Calculated properties

Task: estimate the HISS result for a Si dangling bond (backed by two O and one Si) near the interface of SiO2 on Si(111) (1.4 Å into the amorphous SiO2 from interface 1, total charge 0, reaction: Si-H + HF → Si-F + H2) (remark: one path at one site in one model; an end point may not be fully relaxed; not checked against measurements).
Answer: forward activation energy 1.16 eV

Task: estimate the transition-state theory with Eckart tunneling on ωB97M-V//ωB97X-D3(BJ) result for the gas-phase reaction BBr2F + HF → BBrF2 + HBr (remark: this method missed its lab check on rates).
Answer: common logarithm of the high-pressure limiting rate coefficient in cm³ molecule⁻¹ s⁻¹ at 100 °C -19.1, common logarithm of the high-pressure limiting rate coefficient in cm³ molecule⁻¹ s⁻¹ at 200 °C -17.8, common logarithm of the high-pressure limiting rate coefficient in cm³ molecule⁻¹ s⁻¹ at 300 °C -17.0 and common logarithm of the high-pressure limiting rate coefficient in cm³ molecule⁻¹ s⁻¹ at 400 °C -16.3

Q: What does DD-r2SCAN give for the P_Si-C_O complex in quartz (O2Si) (P3221, trigonal) (total spin moment of 0 μB in the +3 charge state and 1 μB in the +2 charge state) (remark: one charge is never the lowest (negative U); the pair isn't bound at some charges; an unsure charge correction)?
A: The triple donor level (3+/2+) above Ev is 2.97 eV and the triple donor level (3+/2+) below Ec is 7.61 eV.

Q: What does r2SCAN give for interstitial H near the SiO2/GaN(1-100) interface (5.3 Å into the GaN layer from interface 1, coordination 1 N (q = +1) and 3 Ga (q = -1)) (remark: one site in one model; its depth differs with its charge; the same calculation in HSE06 missed its lab check)?
A: The Et − Ev (+1/-1), GaN is 2.16 eV.

Task: estimate the transition-state theory on r2SCAN+rVV10 result for one Kr atom in organosilicate glass (SiCOH) with CH3/Si = 1 (Si22C22O33H66 model) (remark: not checked against measurements; the glass is a bond-switching model; uncertain by an order of magnitude or more; a real film may be far more permeable; in some cells the gas only turns or shifts at the saddle, or the top is approximate, as no saddle converged, or what the saddle joins is unconfirmed, or the barrier is only a lower bound for its path, or one of the path's saddles is unconfirmed, so the barrier may be too low).
Answer: log10 of the permeation coefficient in mol/(m·s·Pa) (low-pressure limit, 25 °C, median of 5 cells) -19.7, log10 of the permeation coefficient in mol/(m·s·Pa) (low-pressure limit, 200 °C, median of 5 cells) -17.6 and log10 of the permeation coefficient in mol/(m·s·Pa) (low-pressure limit, 400 °C, median of 5 cells) -16.5

Task: estimate the RPBE//rev-vdW-DF2 result for the reaction Ni(dmap)2(g) + 2/3 Si3H8(g) → NiSi2(s) + Hdmap(g) + CH3N(CH3)CH2C(CH3)O(g) + 8/3 H2(g) (Hdmap: 1-dimethylamino-2-propanol, dmap: 1-dimethylamino-2-propoxide) (remark: this method missed its lab check, putting depositions too far uphill).
Answer: E_elec(products) − E_elec(reactants) -1.66 eV, reaction free energy at 200 °C with each gas at 1 bar -3.89 eV, reaction free energy at 300 °C with each gas at 1 bar -4.32 eV and reaction free energy at 400 °C with each gas at 1 bar -4.74 eV

Task: estimate the rev-vdW-DF2 with HSE06 band edges result for the point defect P_i in zircon (O4SiZr) (Δμi = 0 for all elements, relative to the elemental phases) (remark: a lower state may be missing; an unsure finite-size correction; not checked against measurements).
Answer: E_form (EF at midgap) 5.40 eV and defect charge state q (EF at midgap) 3 e

Task: estimate the PBE0-D3(BJ) on r2SCAN+rVV10 geometries result for the reaction Si-O + H2S → Si-SH + H-O of one molecule with one Si-O bond in OSG network (SiCOH) of composition Si32C16O48H32 whose bridging units are 25% CH2 (attack at the Si of one SiO3C1 unit, 1.62 Å bond taken as typical, leaving O shared by 2 Si with a bridging angle of 133°) (remark: the glass is a bond-switching model; the attacked bond doesn't fully break).
Answer: calculated HOMO–LUMO gap of the transition-state cell at Γ 5.81 eV and calculated product-state energy gap of the cell at the Gamma point 5.97 eV

Task: estimate the HSE06 result for the point defect Mn_In in InP (charge -1, spin 5/2, about Td symmetry, nucleus: P with 4 In at 2.56 Å, 10.55 Å from the atom with the most spin, mean of 12 alike).
Answer: site spin magnetisation (Voronoi-cell integration) 0.001 electrons

Q: What does r2SCAN give for an O atom (bonded to 2 Ga and 1 Zn; 3.22 Å from the defect) at interstitial H (charge -1; as a hydroxyl; nearest metals In at 2.6 Å, Ga at 2.6 Å, In at 2.6 Å, In at 2.6 Å and Ga at 2.9 Å) in amorphous indium gallium zinc oxide with an atomic ratio of In:Ga:Zn = 3:2:1 (remark: not checked against measurements; a learned potential made the glass; it may ionize in a larger cell; metals trap two of the electrons, and in HSE06 such forms are almost never as stable as charge +1; without the cell's charged background, about 0.2 eV higher per unit of positive charge; with the core hole its sign may differ)?
A: The initial-state ΔBE(O 1s) vs. the O mean in the defect-free film is 0.19 eV and the initial-state oxygen 1s core-electron binding energy minus that of the same atom without the defect is -0.14 eV.

Task: estimate the PBEsol on r2SCAN+rVV10 geometries result for an MFM capacitor of tetragonal (P4mm) PbTiO3 (001) with its Ni-terminated NiAl(001) top and bottom electrodes shorted (16-cation-plane film, TiO2-terminated at the bottom and PbO-terminated at the top, NiAl (CsCl type) strained to the film in-plane lattice, sharp interfaces, single domain, polarization up, toward the top electrode) (remark: the same calculation in HSE06 missed its lab check).
Answer: electron injection barrier at the electrode from which the polarization points away 0.83 eV, EC − EF at the interface that the polarisation points towards 0.31 eV, p-type SBH (polarization away from the interface) 0.84 eV and p-type Schottky barrier with polarisation pointing towards the interface 1.37 eV

Q: What does r2SCAN+rVV10 give for the reaction SiH2Cl* → SiH2* + Cl* (decomposition of an adsorbed fragment; the group's Cl moves to a surface Ge atom that is three or more bonds from its site, and its Si atom bonds to a surface Ge atom that is two bonds from its site) at the two atoms of one dimer (Ge-SiH2Cl and Ge-Cl) on otherwise clean Ge(001)-2×1 with an in-plane strain of +1.5% (2.64 nm² surface cell) (remark: this method missed its lab check on barriers; a state with two lone dangling bonds may have a lower, spin-polarized form; may be too high, as neighbouring dimers tilt alike at a saddle)?
A: The activation energy Ea is 1.09 eV and the reverse barrier height Eb,rev is 0.76 eV.

Q: What does r2SCAN give for C on O's site next to Mg on Hf's site in HfO2 (Pca21) (charge +2, at a 3-fold site of O, C1 symmetry, local vibrational mode: the 2nd highest of 3, mainly a stretch of O-C) (remark: its lab check passed, but had no case like this)?
A: The harmonic frequency is 1185 1/cm, the vibrational frequency in the harmonic approximation with the defect's C labelled as ¹³C rather than ¹²C is 1155 1/cm and the harmonic LVM frequency with one ¹⁶O located 1.32 Å from the defect C replaced by ¹⁸O is 1166 1/cm.

Q: What does PBE0-D3(BJ)/SMD//B3LYP-D4 give for the aqueous cleavage of the Si-O bond of Si(OH)2F-OSiH3 (a cluster model of SiO2) by H3PO4 (1 further explicit water, etchant at 1 mol/L, associative path) (remark: this method missed its lab check)?
A: The maximum Gibbs energy rise from the reactants or any minimum to a later transition state at 25 °C is 55.4 kJ mol⁻¹ and the lg(k/s⁻¹) per bond from Eyring theory at 25 °C and c(etchant) = 1 mol/L is 3.1.

Task: estimate the r2SCAN+rVV10 on rev-vdW-DF2 geometries result for an ordered monolayer of the phosphonic acid C12H27O3P (R-PO(OH)2 → RPO3H* + ½ H2, R = dodecyl) on pristine (111) facet of Ni (remark: not checked against measurements; a small difference, which magnifies errors).
Answer: reaction energy per additional molecule as coverage goes from 3.21 to 3.85 nm⁻² (negative if favourable) -2.7 eV and reaction energy per additional molecule as coverage goes from 3.85 to 4.81 nm⁻² (negative if favourable) -3.0 eV

Q: What does r2SCAN give for an O atom (bonded to 1 Ga and 2 Zn; 2.96 Å from the defect) at an O vacancy (charge 0; the missing O was bonded to 2 In and 1 Ga; nearest metals Ga at 1.5 Å, In at 1.7 Å, In at 2.5 Å, Ga at 2.8 Å and Zn at 3.1 Å) in amorphous indium gallium zinc oxide with an atomic ratio of In:Ga:Zn = 2:3:1 (remark: not checked against measurements; a learned potential made the glass; with the core hole its sign may differ)?
A: The initial-state ΔBE(O 1s) vs. the O mean in the defect-free film is -0.21 eV and the initial-state oxygen 1s core-electron binding energy minus that of the same atom without the defect is -0.15 eV.

Q: What does PBEsol ΔSCF on r2SCAN+rVV10 geometries give for a surface Mo atom (bonded to 10 Mo, and to 2 C of the adsorbate; 0.1 Å above the adsorbate-free surface's top heavy atom) beside intact adsorbed 2,2,6,6-tetramethyl-3,5-heptanedione (enol) on pristine molybdenum (110) substrate (adsorption density 0.65 nm⁻²) (remark: its lab check passed, but had no case like this)?
A: The BE(Mo 3d5/2) relative to the Fermi edge with single-line experimental calibration is 227.63 eV and the XPS chemical shift of Mo 3d5/2 from the substrate component is -0.26 eV.

Q: What does PBEsol ΔSCF on r2SCAN geometries give for the Ge_La-Al_La complex in hexagonal La2O3 (charge -3, atom: Ge with 2 O at 1.96 to 2.09 Å and 1 La at 3.24 Å, part of the defect) (remark: such values missed their lab check)?
A: The Ge 2p core-level binding energy shift relative to substitutional Ge on the La site in charge state +1 is -2.46 eV.

Q: What does HSE06 (relaxed in HSE06) + transition-state theory with r2SCAN prefactors give for oxygen vacancy occupied by two hydrogen atoms in low-density amorphous InGaZnO4 (5.53 g/cm³) (avg. over sites) (remark: a learned potential made the glass; not checked against measurements)?
A: The log10 of the lowest-barrier hop rate per second, two H on metals → H2, charge 0, 100 °C is -4.8, the log10 of the lowest-barrier hop rate per second, two H on metals → H2, charge 0, 250 °C is 0.4 and the log10 of the lowest-barrier hop rate per second, two H on metals → H2, charge 0, 400 °C is 3.3.

Q: What does RPBE//rev-vdW-DF2 give for the HCOOH* → COOH* + H* step on an Ru(0001) slab with 1.3 chd per nm² already adsorbed (1.59 nm² cell, chd: 1,3-cyclohexadiene) (remark: the search may have missed a lower arrangement of the layer; any barrier to entering the layer is left out)?
A: The apparent activation energy relative to the gas-phase reactant is 0.42 eV.

Q: What does LAK on r2SCAN geometries give for an H atom (neighbours Zn at 1.69 Å (which has 3 O), Ga at 1.78 Å (4 O), Zn at 2.24 Å (4 O); nearest O at 2.51 and 2.60 Å) at interstitial H (charge -1; as H on metal; nearest metals Zn at 1.7 Å, Ga at 1.8 Å, Zn at 2.2 Å, Zn at 3.0 Å and Zn at 3.1 Å) in gallium zinc oxide (amorphous, 1 Ga per 5 Zn) (remark: such values missed their lab check, which had only other elements; a learned potential made the glass; usually not the lowest form at this charge)?
A: The ²H NMR quadrupolar coupling parameter C_Q is 0.060 MHz and the EFG tensor asymmetry is 0.38.

Q: What does r2SCAN give for the La_Al-C_Al complex in alpha-Al2O3 (charge state -1)?
A: The Bader partial charge q on one oxygen atom lying 3.1 Å from the defect center is -1.63 e, the Bader partial charge q on one oxygen atom lying 3.4 Å from the defect center is -1.59 e, the Bader partial charge q on one oxygen atom lying 3.5 Å from the defect center is -1.64 e, the Bader partial charge q on one aluminum atom lying 3.6 Å from the defect center is 2.50 e, the Bader partial charge q on one oxygen atom lying 3.8 Å from the defect center is -1.63 e and the Bader partial charge q on one aluminum atom lying 4.1 Å from the defect center is 2.51 e.

Q: What does G0W0@ωB97X-D3(BJ)//ωB97X-D3(BJ) give for gaseous GaH(NMe2)2 (name: bis(dimethylamido)hydridogallium) (remark: not checked against measurements)?
A: The binding energy of occupied level 2 counted down from the HOMO, degenerate levels counted once is 8.8 eV, the binding energy of occupied level 3 counted down from the HOMO, degenerate levels counted once is 11.2 eV, the binding energy of occupied level 4 counted down from the HOMO, degenerate levels counted once is 11.3 eV, the binding energy of occupied level 5 counted down from the HOMO, degenerate levels counted once is 12.8 eV, the binding energy of occupied level 6 counted down from the HOMO, degenerate levels counted once is 13.1 eV and the binding energy of occupied level 7 counted down from the HOMO, degenerate levels counted once is 13.7 eV.

Task: estimate the G0W0@ωB97X-D3(BJ)//ωB97X-D3(BJ) result for gaseous BH(NMe3) (name: hydrido(trimethylamine)boron) (remark: a ground state's spin is unsure).
Answer: binding energy of occupied level 7 counted down from the HOMO, degenerate levels counted once 17.2 eV and binding energy of occupied level 8 counted down from the HOMO, degenerate levels counted once 18.4 eV